Simulation summary

Formula; Space group; Case; Theory; Remark; Result
zinc blende AlN with Sr on 4.17% of the cation sites and Hf on 4.17% of the cation sites; -; stress-free, one quasi-random Al44Sr2Hf2N48 cell; HSE06 on r2SCAN+rVV10 geometries; this method missed its lab check; calculated E_g (counting any defect levels) 2.97 eV
zinc blende ZnSe; F-43m; Ge dopant on a Se site (Ge_Se); HSE; "a further charge may be stable; a charge may not be stable"; most positive thermodynamically stable charge state 4 e